According to r2SCAN+rVV10//rev-vdW-DF2, CH3CH2CH2C_ads on ruthenium (0001) (remark: the same calculation in rev-vdW-DF2 missed its lab check) has a formation energy relative to CH4(g) and H2(g) of 2.10 eV.
According to RPBE//rev-vdW-DF2, CH2CCHC(CH2)O adsorbed on Sc/Si-terminated ScSi(010) (axes c < a < b) (remark: the same calculation in rev-vdW-DF2 missed its lab check) has a reaction energy to form it from the gases CH4, H2O and H2 of 5.82 eV.